DFT results

DFT-HSE06 run on Cd3Hg3SeTe5 in Pmm2, No. 25, V_Hg (q = 0) center (site 3 of 3), 24-atom cell (remark: doubtful: the run may have ended in a false, metastable or unconverged electronic or spin state) finished: computed widest gap near the Fermi level = 0.728 eV, computed gap between filled and empty levels = 0.000 eV
HISS run on Gd2Ge2O7 (gadolinium pyrogermanate) in P1, No. 1 finished: computed widest gap near the Fermi level = 6.468 eV, computed gap between filled and empty levels = 6.468 eV, largest spin moment on one atom = 6.938 μB
TM run on Sc8SnSb5 in I-4, No. 82, Pb_Sb center (site 1 of 2), 1 in 10 finished: density of states within about 0.4 eV of the Fermi level = 0.900 states/eV per atom
DFT-PBEsol run on SnPbTi2O6 in I4mm, No. 107 finished: volume = 12.9 Å³ per atom